compound; method; remark; minimum energy thermochemically required for the reaction at 0 K [eV]
BH(NH2)⁻ + NH2 channel of dissociative attachment to BH(NH2)2 in the gas phase; CCSD(T)//ωB97X-D3(BJ); not checked against measurements; 5.55